First-principles data

Compound	Case	Functional	Remark	Thermodynamic energy threshold E_thr at 0 K [eV]
gas-phase ion-pair formation e⁻ + HfH(NMe2) → HfH⁻ + NMe2⁺ (rearranged) + e⁻	-	B2GP-PLYP-D3(BJ)//ωB97X-D3(BJ)	not checked against measurements; the spin-orbit correction may lower a closed shell slightly too much	9.72
gas-phase reaction e + TaCl5(AsH3) → AsH3⁺ + TaCl5 + 2e	-	CCSD(T)//ωB97X-D3(BJ)	not checked against measurements	10.18
gas-phase dissociative ionization e⁻ + Hf(NMe2) → Hf + NMe2⁺ (rearranged) + 2 e⁻	-	ωB97M-V//ωB97X-D3(BJ)	not checked against measurements; an atom's spin-orbit lowering may be too small	9.63
gas-phase dissociative electron attachment e⁻ + NbCl4(NEtMe) → NbCl3(NEtMe) + Cl⁻	-	r²SCAN-D4//ωB97X-D3(BJ)	not checked against measurements	-0.34
gas-phase dissociative ionization e⁻ + CrO2(OH)(OtBu) → CrO(OH)(OtBu) + O⁺ + 2 e⁻	-	ωB97M-V//ωB97X-D3(BJ)	not checked against measurements; the double hybrid and the other functionals disagree	17.71
the gas-phase dissociative electron attachment e⁻ + BMe2(acac) → BMe2⁻ + acac	acac: acetylacetonato	r²SCAN-D4//ωB97X-D3(BJ)	not checked against measurements	5.53
gas-phase dissociative electron attachment e⁻ + CrCp(CO)2(NO) → CrCp(CO)(NO)⁻ + CO	-	PBE0-D3(BJ)//ωB97X-D3(BJ)	not checked against measurements; the double hybrid and the other functionals disagree	0.37
the gas-phase dissociative ionization e⁻ + BMe2Ph → BMePh⁺ + CH3 + 2 e⁻	-	r²SCAN-D4//ωB97X-D3(BJ)	not checked against measurements	9.87